Within r2SCAN, ordered Hf0.2Ti0.8C [No. 87] is found to have a D(E) averaged from about 0.4 eV below to about 0.4 eV above EF of 0.137 states/eV per atom.
YInSe3 [P3m1] was studied in M05-2X, where its theoretical largest energy gap near the Fermi level equals 4.026 eV and its theoretical HOMO-LUMO gap equals 4.026 eV.
Within HSE06, the (100) face of Cs2CdGeTe4 [No. 121] (4.5 Å thick film) is found to have a theoretical band gap of 2.20 eV.
The (10-10) face of MgAu2AgAl2 [No. 164] (15.5 Å thick film) was studied in BLYP, where its D(E) averaged from about 0.2 eV below to about 0.2 eV above EF equals 0.344 states/eV per atom.